First-principles data

MnZn2 intermetallic (I41/amd, tetragonal) by r²SCAN → volume-normalized absorption cross section of a small nanosphere in water (400–700 nm) 17 μm²/μm³, volume-normalized absorption cross section of a small nanosphere in water (700–1350 nm) 4.2 μm²/μm³